compound	space group	functional	remark	density of states N(E) averaged over approximately EF ± 0.2 eV [states/eV per atom]
NbRu4Mo	P-6m2	r²SCAN	doubtful: the average over energy may be far from the value at the Fermi level itself, and can even change the other way	0.413